Simulation summary

[r2SCAN+rVV10] Bi2Ge0.25Mn0.75Te4 in No. 166, random solid solution: spin magnetisation per atom = 0.00 Bohr magnetons per atom, unit-cell volume increase over the Vegard value = -0.1 %
[r2SCAN+rVV10] monoclinic Ba4PtN in No. 12: PDOS(EF) of barium 5d orbitals per eV per atom of Ba = 0.47, PDOS(EF) of platinum 5d orbitals per eV per atom of Pt = 0.037, PDOS(EF) of nitrogen 2p orbitals per eV per atom of N = 0.16
[r2SCAN+rVV10] tetragonal MgMnTe2 in No. 115: square root of the c-axis mean-square displacement (MSD) of Mg at 298 K = 0.156 Å, rms vibrational amplitude of magnesium in a direction perpendicular to c at 298 K = 0.147 Å, square root of the c-axis mean-square displacement (MSD) of Mn at 298 K = 0.150 Å, rms vibrational amplitude of manganese in a direction perpendicular to c at 298 K = 0.144 Å, square root of the c-axis mean-square displacement (MSD) of Te at 298 K = 0.144 Å, rms vibrational amplitude of tellurium in a direction perpendicular to c at 298 K = 0.134 Å
[r2SCAN with HSE06's shift] amorphous Sb-Te-Ge (39 at.% Te and 22 at.% Ge, balance Sb) (remark: a learned potential made the glass; this method failed a lab check: Tauc gap, between like materials): theoretical Tauc gap energy ET = 0.396 eV
[r2SCAN with spin–orbit coupling] tetragonal Pd9Pt2Ag in No. 123: platinum orbital moment m_orb for S ∥ c = 0.160 μ_B, orbital moment per Pt atom (M ∥ a) = 0.181 μ_B
[r2SCAN+rVV10] Al(111) on LiAlO2(100) (γ-LiAlO2 structure): interfacial distance = 2.28 Å
[DFT-r2SCAN] eitelite Na2Mg(CO3)2, T/K = 300: percentage contribution of four-phonon processes to the scattering of heat-carrying phonons = 15, tunnelling contribution as a percentage of thermal conductivity = 13
[DFT-r2SCAN] Ba8AgGe2 in C2/m: electric field gradient Vzz at Ag = 10.1 ×10²¹ V/m², EFG asymmetry parameter η at the Ag site = 0.42, electric field gradient Vzz at Ge = 2.09 ×10²¹ V/m², EFG asymmetry parameter η at the Ge site = 0.02, absolute value of eQV_zz/h at the germanium nucleus = 9.91 MHz, maximum germanium nuclear quadrupole resonance (NQR) frequency = 1.65 MHz